## 2H-AlN, S–O defect pair (SN–ON), defect charge 0, C1 point symmetry
RPBE at r²SCAN's lattice results
mean separation of the defect's oxygen atom from 2 neighbouring aluminum atoms: 1.784 angstrom

## zinc-blende AlAs in F-43m, O on As's site, charge -1, Cs symmetry
RPBE at r²SCAN's lattice results
average O–Al bond length (2 bonds of the defect O, 64-site supercell, single k-point): 1.858 angstrom